DFT results

When the reaction Ru(C2H5)Cp(CO)2* → RuCp(CO)2* + C2H5* on Ru(0001) precovered with 3.8 NH per nm² (1.59 nm² cell) is calculated with rev-vdW-DF2, the dTS(Ru-C), breaking bond is 2.55 angstrom, the magnitude of the TS imaginary frequency with the slab atoms held fixed is 272 cm-1, the net Bader charge of the adsorbate at the transition state is -0.96 e and the zero-point vibrational energy correction to the forward reaction barrier is -0.11 eV.